Calculated properties

Calculations on the F_O defect in a-In-Ga-Zn-O with a cation ratio of In:Ga:Zn = 2:3:1 (O site, original bond lengths 1.87 Å (Ga), 2.12 Å (In), 2.14 Å (In), Fermi energy at the CBM, relative to ½F2 and ½O2) with DD-PBE0 (remark: a learned potential made the glass; not checked against measurements; one site in one model; includes a lasting rearrangement of the glass) yield a formation energy (charge -1) of -0.98 eV.